Calculated properties

HSE06 + one-dimensional multiphonon theory predicts that iridium incorporated on the indium sublattice in cubic indium sesquioxide (at the In site with 6 O neighbors (average distance 2.18 Å), spin moment 2 μB in the +2 charge state and 1 μB in the +1 charge state) (remark: the host also self-traps holes; from an extrapolated curve; the repulsion is overstated; depends on where the coupling is taken; such values missed their lab check badly, and real capture can be far faster) has a direct multiphonon capture cross-section at 300 K (hole capture at charge +1) of 3e-21 cm², a direct multiphonon capture cross-section at 150 K (hole capture at charge +1) of 4.4e-23 cm², a direct multiphonon capture cross-section at 450 K (hole capture at charge +1) of 2.6e-20 cm², a direct multiphonon capture coefficient at 300 K (hole capture at charge +1) of 1.5e-14 cm³/s and an activation energy of the capture cross-section near 300 K (hole capture at charge +1) of 0.15 eV.

r2SCAN + one-dimensional multiphonon theory with HSE06 coupling predicts that vanadium incorporated on the silicon sublattice adjacent to arsenic incorporated on the silicon sublattice in 4H-carborundum (hk configuration on Si sites, total magnetic moment 0 μ_B for q = +2 and 1 μ_B for q = +1) (remark: the pair isn't bound at some charges; other routes probably dominate; such values missed their lab check badly, and real capture can be far faster) has a direct multiphonon capture cross-section at 300 K (hole capture at charge +1) of 2.4e-20 cm².

HISS + one-dimensional multiphonon theory with HSE06 coupling gives the silicon–antimony complex (Si_{i}–Sb_{Si}) in elemental silicon-I (total magnetic moment 0 μB for q = +1 and 1 μB for q = 0, metastable configuration at q = +1) (remark: it has rearranged away from the named sites; other routes probably dominate; such values missed their lab check badly, and real capture can be far faster) a direct multiphonon capture cross-section at 300 K (hole capture at charge 0) of 1.9e-23 cm².

HSE06 + one-dimensional multiphonon theory gives N on O's site next to Si on Ga's site in InGaZnO4 in P2/m (with its cations ordered, on the O site with 2 Ga + 2 Zn neighbours at a mean 2.03 Å, net spin 1 μB at charge +3 and 0 μB at charge +2) (remark: the pair isn't bound at some charges; the repulsion is overstated; such values missed their lab check badly, and real capture can be far faster) a direct multiphonon capture cross-section at 300 K (hole capture at charge +2) of 4.1e-23 cm², a direct multiphonon capture cross-section at 450 K (hole capture at charge +2) of 1.2e-21 cm², a direct multiphonon capture coefficient at 300 K (hole capture at charge +2) of 3.4e-16 cm³/s and an activation energy of the capture cross-section near 300 K (hole capture at charge +2) of 0.24 eV.

HISS + one-dimensional multiphonon theory with HSE06 coupling gives the oxygen–phosphorus complex (O_{i}–P_{Si}) in beta-trisilicon tetranitride (total magnetic moment 0 μB for q = +1 and 1 μB for q = 0, metastable configuration at q = +1) (remark: it has rearranged away from the named sites; a lower electronic state was found; the pair isn't bound at some charges; the carrier changes its orbital on the way; one vibration describes it poorly; such values missed their lab check badly, and real capture can be far faster) a direct multiphonon capture cross-section at 300 K (hole capture at charge 0) of 6.2e-24 cm².

HISS + one-dimensional multiphonon theory with HSE06 coupling predicts that the vacancy–gallium complex (V_{N}–Ga_{Al}) in 2H-aluminium nitride (total magnetic moment 0 μB for q = +1 and 1 μB for q = 0) (remark: from an extrapolated curve; other routes probably dominate; such values missed their lab check badly, and real capture can be far faster) has a direct multiphonon capture cross-section at 300 K (electron capture at charge +1) of 1.3e-17 cm².

r2SCAN + one-dimensional multiphonon theory with HSE06 coupling gives indium incorporated on the aluminum sublattice in sapphire (aluminium oxide) (total magnetic moment 0 μB for q = 0 and 1 μB for q = -1) (remark: one charge is never the lowest (negative U); from an extrapolated curve; such values missed their lab check badly, and real capture can be far faster) a direct multiphonon capture cross-section at 300 K (electron capture at charge 0) of 2.3e-15 cm².

DD-r2SCAN + one-dimensional multiphonon theory with HSE06 coupling predicts that the vacancy–beryllium complex (V_{O}–Be_{Ga}) in monoclinic gallia (with the Ga site 6-coordinated by O (⟨d⟩ = 2.00 Å) and the O site 3-coordinated by Ga (⟨d⟩ = 1.87 Å), net spin moment 1 μ_B at q = 0, 0 μ_B at q = -1, q = 0 metastable) (remark: one charge is never the lowest (negative U); such values missed their lab check badly, and real capture can be far faster) has a direct multiphonon capture cross-section at 300 K (electron capture at charge 0) of 4.3e-15 cm².